Simulation summary

zirconium titanium aluminum hydride (Zr₂TiAlH) [#123]; anisotropic Eliashberg theory in PBEsol; superconducting critical temperature T_c (anisotropic Migdal–Eliashberg): 3.4 K
barium osmium boride (BaOs₂B₂) [#139]; PBEsol; ΔH_f: -0.14 eV per atom
sodium rhodium hydride (Na₄RhH₄) [#87]; r2SCAN+rVV10; total magnetic moment per atom: 0.00 μ_B/atom
rubidium scandium tin oxide (RbScSn₂O₆) [#12]; r2SCAN; total magnetic moment per atom: 0.00 μ_B/atom